First-principles data

Q: What does r²SCAN+rVV10 give for InCeKSe3 [P21/m]?
A: The N(EF) is 0.79 per eV per atom.

Task: estimate the DFT-r2SCAN result for IrRu3La8 [Cm].
Answer: N(EF) 0.71 per eV per atom